Ta₄B₃Sn [P6₃/mmc, no. 194], neutral Sn-on-Ta antisite defect (SnTa) (6-fold site), 48-atom cell by r²SCAN → mean outward NN displacement Δr around the defect 0.081 Å, maximum host-atom displacement Δr_max 0.089 Å
Zr₂V₃Ir [P6₃/mmc, no. 194] by GGA-PBEsol → lowest ω_opt(Γ) (< 0 if imaginary) 93.80 cm-1
MgHgTe₂ [Pmn2₁, no. 31], (100) face, 6.9 Å film by HSE → ⟨dNN⟩ 2.760 Å, film thickness (nucleus to nucleus) 5.049 Å, separation of the closest pair of atoms 2.734 Å
Bi2Sb2S3Te3 [P2/m], sheet, 1 layer by TASK → computed smallest direct gap 0.902 eV